At the transition-state theory on r2SCAN+rVV10 level, the reaction SiH2Cl2(g) → SiHCl2* + H* (dissociative adsorption) at neighbouring atoms of two dimers in one row (bare Si and bare Si) on clean silicon (001) surface with a 2×1 reconstruction (surface supercell of 2.36 nm²) (remark: this method missed its lab check on barriers; the path was followed in a higher electronic state) shows a log10 of the rate constant of crossing the barrier in s⁻¹ (from the adsorbed state, 400 °C) of 9.3 and a log10 of the rate constant of crossing the barrier in s⁻¹ (from the adsorbed state, 600 °C) of 9.9.
At the DFT-r2SCAN level, an In atom (bonded to 5 O at 2.04 to 2.29 Å) in non-crystalline In–Ga–Zn oxide with [In]:[Ga]:[Zn] = 1:4:1 (quenched, defect-free, sample ID 4) (remark: such values missed their lab check, which had only other elements; a learned potential made the glass) shows a quadrupole coupling C_Q of ¹¹⁵In of -331 MHz and a field-gradient asymmetry η of 0.53.